Q: What does r2SCAN+rVV10 give for C6H20Br2N2O2 [P-1]?
A: The electron density of states mass is 1.2 m_e, the effective density of conduction states at 300 K is 3.1e+19 per cm³, the distance to the next conduction band is 0.81 eV, the hole mass is 8.1 m_e, the hole density of states mass is 9.2 m_e and the effective density of valence states at 300 K is 7e+20 per cm³.

Task: estimate the r2SCAN+rVV10 result for HfTeSe [P21/m].
Answer: field gradient Vzz (Hf) -6.97 ×10²¹ V/m², field gradient's asymmetry (Hf) 0.16, quadrupole coupling size (Hf) 568 MHz, highest NQR line (Hf) 121 MHz, field gradient Vzz (Te) 3.55 ×10²¹ V/m² and field gradient's asymmetry (Te) 0.61

Q: What does r2SCAN give for La2CuSn3 [Fmmm]?
A: The interband ε2 (3 eV) is 16 and the interband ε2 (5 eV) is 8.1.

Q: What does r2SCAN give for Hf3IrPd2Al3 [P-62m]?
A: The electrons per atom (filled shells, Al 3p) is 2.4 and the band centre from the Fermi level (filled shells, Al 3p) is -3.20 eV.

Q: What does HSE06 give for cubic tricobalt tetroxide?
A: The calculated least direct gap is 3.47 eV.

Q: What does r2SCAN give for NaCl3 [Pnma]?
A: The field gradient Vzz (Na) is 0.52 ×10²¹ V/m², the field gradient's asymmetry (Na) is 0.69, the quadrupole coupling size (Na) is 1.30 MHz and the highest NQR line (Na) is 0.699 MHz.

Q: What does r2SCAN shifted to the HSE06 gap give for Ra2LaTaO6 [C2/m]?
A: The refractive index at long wavelengths is 2.03, the electronic permittivity is 4.11, the refractive index at 589 nm is 2.07, the birefringence at long wavelengths is 0.007, the birefringence at 589 nm is 0.008 and the Abbe number is 37.

Task: estimate the r2SCAN result for Bi2(SeO4)(TeO3)2 [C2/c].
Answer: elastic constant (C46) -8.8 GPa

Task: estimate the r2SCAN+U result for SrCo3(CO3)4 [R3].
Answer: shear modulus 33.4 GPa, Young's modulus 91.1 GPa, Poisson ratio 0.37, density 3.94 g/cm³, hydrostatic bulk modulus 107 GPa and universal anisotropy index 2.0

Q: What does r2SCAN give for Sc8PtAl2 [Immm]?
A: The states at Fermi level with spin-orbit coupling is 0.63 per eV per atom and the cohesive energy with spin-orbit coupling is 4.46 eV/atom.

Q: What does HSE06 give for LiTl4AcO8 [R3m]?
A: The calculated band gap is 0.38 eV.

Task: estimate the r2SCAN+rVV10 result for La3N2 [R-3m].
Answer: interband ε2 (0.5 eV) 40, interband ε2 (0.75 eV) 27, interband ε2 (1 eV) 12, interband ε2 (1.25 eV) 11, interband ε2 (1.5 eV) 11 and interband ε2 (2 eV) 5.9

Task: estimate the r2SCAN result for LaAg3Al [I4mm].
Answer: volume 21.9 Å³ per atom

Task: estimate the r2SCAN result for lanthanum tantalate [I41/a].
Answer: formation energy -3.51 eV per atom

Task: estimate the r2SCAN result for WNi4Pt5 [P4/mmm].
Answer: states at Fermi level with spin-orbit coupling 0.94 per eV per atom and cohesive energy with spin-orbit coupling 5.30 eV/atom

Task: estimate the r2SCAN+rVV10 result for RbK2YI6 [R3].
Answer: band centre from the valence band top (filled shells, I 5p) -0.85 eV

Q: What does r2SCAN give for TiFe4P2 [P42/mnm]?
A: The interband ε2 (0.5 eV) is 70, the interband ε2 (0.75 eV) is 51, the interband ε2 (1 eV) is 37, the interband ε2 (1.25 eV) is 30, the interband ε2 (1.5 eV) is 27 and the interband ε2 (2 eV) is 22.

Q: What does r2SCAN give for CsTcH2F8 [P-1]?
A: The magnetisation is 0.13 T.

Q: What does HSE06 give for LiBa3Ir2O9 [P63/mmc]?
A: The calculated band gap is 0.31 eV.

Task: estimate the r2SCAN result for Sc3RhIn2AlGe2 [Amm2].
Answer: electrons per atom (filled shells, In 5p) 2.3, band centre from the Fermi level (filled shells, In 5p) -3.86 eV, electrons per atom (filled shells, Al 3p) 2.2, band centre from the Fermi level (filled shells, Al 3p) -4.06 eV, electrons per atom (filled shells, Ge 4s) 1.3 and band centre from the Fermi level (filled shells, Ge 4s) -9.40 eV

Q: What does r2SCAN give for Rb2LiAsO4 [Cmc21]?
A: The shear modulus is 13.6 GPa, the Young's modulus is 36.6 GPa, the Poisson ratio is 0.34, the density is 3.93 g/cm³, the hydrostatic bulk modulus is 38.5 GPa and the universal anisotropy index is 1.7.

Task: estimate the r2SCAN result for K2SO4 [Pnma].
Answer: r2SCAN gap without the coupling 6.29 eV

Q: What does r2SCAN give for Sc4HfZr3 [C2/m]?
A: The cohesive energy with spin-orbit coupling is 4.80 eV/atom.

Task: estimate the r2SCAN+U result for Li2AgCrF8 [Cmmm].
Answer: mean Bader basin volume (Li) 3.2 Å³, mean Bader basin volume (Ag) 15.3 Å³, mean Bader basin volume (Cr) 6.3 Å³ and mean Bader basin volume (F) 13.7 Å³

Q: What does r2SCAN give for Ta4GaGe [P4/mcc]?
A: The electrons per atom (filled shells, Ta 5d) is 4.0, the band centre from the Fermi level (filled shells, Ta 5d) is -2.42 eV, the electrons per atom (filled shells, Ga 4s) is 1.0, the band centre from the Fermi level (filled shells, Ga 4s) is -7.91 eV, the electrons per atom (filled shells, Ga 4p) is 2.5 and the band centre from the Fermi level (filled shells, Ga 4p) is -3.74 eV.

Task: estimate the r2SCAN result for Zr3NbFe8 [R3m].
Answer: resistivity times mean free path along worst axis 16.7 ×10⁻¹⁶ Ω m² and spin polarisation of current 5 %

Q: What does r2SCAN give for Ti6AsN4 [Cmcm]?
A: The permittivity at 633 nm (ε1) is -6.7 and the permittivity at 633 nm (ε2) is 21.

Task: estimate the r2SCAN result for Co2CuGa3 [P4/mmm].
Answer: shear modulus 66.6 GPa, Young's modulus 176 GPa, Poisson ratio 0.32, density 8.90 g/cm³, hydrostatic bulk modulus 161 GPa and universal anisotropy index 1.1

Q: What does r2SCAN+rVV10 give for Fr2Rh3Se4 [Fmmm]?
A: The hole mass (along b) is 2.6 m_e and the hole mass (along a) is 2.9 m_e.

Task: estimate the r2SCAN result for Hf4PdAl [I422].
Answer: permittivity at 633 nm (ε1) -8.6 and permittivity at 633 nm (ε2) 18

Q: What does r2SCAN give for SrCa2Zn2Ga2 [R-3m]?
A: The field gradient Vzz (Sr) is -2.15 ×10²¹ V/m², the field gradient's asymmetry (Sr) is 0.00, the quadrupole coupling size (Sr) is 15.8 MHz, the highest NQR line (Sr) is 2.64 MHz, the field gradient Vzz (Ca) is 2.10 ×10²¹ V/m² and the field gradient's asymmetry (Ca) is 0.00.

Task: estimate the r2SCAN+U result for PbNi(SeO3)2 [Cmc21].
Answer: electron mass (along b) 4.5 m_e, electron mass (along a) 4.8 m_e and electron mass (along c) 5.5 m_e